Calculated properties

crystal	space group	functional	result
CsK2VCl6	R3	r2SCAN+U+rVV10	formation energy -1.93 eV per atom
NaMnVO4	Pnma	r2SCAN+U	hole mass (along b) 12 m_e; hole mass (along a) 37 m_e